Computed values

At the DFT-r2SCAN level, a periodically ordered alloy containing 1 Te_N per 8 N lattice sites in AlN in P6$_3$mc (wurtzite structure, neutral Al8N7Te cell of symmetry P3m1, in tension along [0001], other stresses relaxed) (remark: the structure may change to another form before the highest stress) shows a total magnetic moment of the 16-atom cell at a tensile strain of 19.6% of 1 μB, a total magnetic moment of the 16-atom cell at a tensile strain of 20% of 1 μB, a total magnetic moment of the 16-atom cell at a tensile strain of 20.6% of 1 μB, a total magnetic moment of the 16-atom cell at a tensile strain of 21.2% of 1 μB and a total magnetic moment of the 16-atom cell at a tensile strain of 22.5% of 1 μB.
According to DFT-PBEsol, Co in P6$_3$/mmc (under a constant hydrostatic pressure of 4 GPa, in shear on (0001) along [1-100], other stresses relaxed, stress and strain counted from the hydrostatic state) has a net magnetic moment of the 2-atom cell under a shear strain of 10.5% of 3.15 μB and a net magnetic moment of the 2-atom cell under a shear strain of 14% of 3.2 μB.